compound & system & theory & remark & a-axis high-frequency permittivity ε$_{∞}$ & high-frequency dielectric constant along b & optical permittivity ε$_{∞}$ along c \\
\hline
rutile TiO2 with 1 Sn for Ti in 8 formula units & (110) film at 0% biaxial strain, space group C2/m, the ideal rutile cell's axes a ≤ b & PBEsol & the same calculation in PBEsol on the r2SCAN+rVV10 structure missed its lab check & 6.68 & 6.68 & 8.01 \\
perovskite phase of CaTiO$_{3}$ & (110) film at +2% biaxial strain, space group Pna21, pseudocubic axes a ≤ b & PBEsol & the same calculation in PBEsol on the r2SCAN+rVV10 structure missed its lab check & 6.18 & 6.18 & 5.80 \\
perovskite phase of BaSnO$_{3}$ & (001) epilayer with +1% biaxial strain, sp. gr. P4/mmm, pseudocubic a ≤ b & PBEsol on r2SCAN+rVV10 geometries & this method missed its lab check & 5.07 & 5.07 & 5.03 \\
perovskite (SrZrO$_{3}$)_8 containing 6 substitutional Ca at Sr positions & single quasirandom supercell, fully relaxed at zero pressure, P21/m phase, pseudocubic lattice parameters a ≤ b ≤ c & PBEsol & the same calculation in PBEsol on the r2SCAN+rVV10 structure missed its lab check & 4.64 & 4.69 & 4.72 \\
TiO$_{2}$ in the rutile structure & (111) film strained 50% of the way to the lattice of SnO2, space group Cc, the ideal rutile cell's axes a ≤ b & PBEsol on r2SCAN+rVV10 geometries & this method missed its lab check & 6.98 & 6.98 & 8.62 \\
perovskite BaTiO$_{3}$ with 1 Y and 1 Nb both substituting for Ti per 8 formula units & most stable configuration found, fully relaxed, monoclinic Cm, pseudocubic a ≤ b ≤ c & LDA & the same calculation in PBEsol on the r2SCAN+rVV10 structure missed its lab check & 5.65 & 5.65 & 5.39 \\
oxygen-deficient Ga-doped rutile TiO$_{2}$ (2 Ti-site Ga and 1 O vacancy in 8 f.u.) & most stable ordering in the search, (001) layer under 0% equibiaxial strain, P1 phase, a ≤ b along the ideal rutile axes & PBEsol & the same calculation in PBEsol on the r2SCAN+rVV10 structure missed its lab check & 5.97 & 6.06 & 6.95 \\
anatase TiO$_{2}$ supercell of 8 formula units with 2 La substituting for Ti and 2 F for O & most stable configuration found, cell and ions fully relaxed, P-1 symmetry, ideal anatase axes (a ≤ b) & LDA & the same calculation in PBEsol on the r2SCAN+rVV10 structure missed its lab check; the anatase cell is partly reconstructed & 5.15 & 5.66 & 5.48 \\
rutile-phase TiO$_{2}$ containing 4 Ga in place of Ti and 2 vacant O sites per 8 formula units & space group P1, lowest-energy configuration sampled, fully relaxed at zero pressure, a ≤ b in the parent rutile frame & LDA & the same calculation in PBEsol on the r2SCAN+rVV10 structure missed its lab check; the rutile cell is probably only metastable & 5.10 & 5.16 & 5.78 \\
perovskite (BaTiO$_{3}$)_8 containing 1 substitutional Sn at Ti positions & relaxed to zero stress, R3m symmetry, referred to the pseudocubic cell with a ≤ b ≤ c & LDA & the same calculation in PBEsol on the r2SCAN+rVV10 structure missed its lab check & 5.90 & 5.90 & 5.90 \\
rutile TiO$_{2}$ with 2 Ti replaced by La and 1 by W in a supercell of 8 formula units & space group P1, lowest-energy configuration sampled, fully relaxed at zero pressure, a ≤ b in the parent rutile frame & PBEsol on r2SCAN+rVV10 geometries & this method missed its lab check; the rutile cell is partly reconstructed & 5.04 & 4.96 & 5.30 \\
(In, F) co-doped rutile TiO$_{2}$ with 2 In replacing Ti and 2 F replacing O in 8 formula units & lowest arrangement found, stress-free, space group Amm2, the ideal rutile cell's axes a ≤ b & PBEsol & the same calculation in PBEsol on the r2SCAN+rVV10 structure missed its lab check & 5.83 & 5.83 & 6.22 \\